Within HSE06, interstitial Ni (Ni_i) diffusion in Si2N2O [Cmc2_1] (path: the lowest for long-range travel along one line, charge 0) (remark: a rival form or path lies close; not checked against measurements) is found to have a migration volume (positive if pressure raises the barrier) of 3.2 Å³, a slope of the migration barrier with tensile biaxial strain in the (001) plane of -32 meV/% and a slope of the migration barrier with tensile strain under uniaxial stress along [100] of -1 meV/%.